Calculated properties

formula & system & functional & remark & free surface segregation energy, bulk NiSi$_2$ interstitial site → TiN fracture surface (negative when surface-bound) [eV] \\
\hline
interstitial F at the coincidence interface of Si-terminated NiSi2(111) with Ti-terminated TiN(111) & solute coverage 1 atom per 0.88 nm², 7:12 coincidence cell, 10.9° rotation, TiN strained -2.8% and -2.8% & DFT (r2SCAN) & not checked against measurements; an idealized interface, with no sites tried inside the TiN; the conductor would break within itself first & -5.11 \\